Within PET-MAD-S 1.6 (machine-learned potential), Pb2NaYS4 in P2/m is found to have a shear modulus (Hill average) of 33.18 GPa, a Young's modulus (Hill average) of 83.10 GPa, a Poisson's ratio (Hill average) of 0.252, a longitudinal speed of sound in a polycrystal of 4.248 km/s, a transverse speed of sound in a polycrystal of 2.445 km/s and an elastic Debye temperature of 278.4 K.
Within HISS, Sn3Ti3Sc2Zr in Amm2 (remark: doubtful: it relaxed to a cell whose proportions differ from the given one's by over 8%) is found to have a volume of 21 Å³ per atom.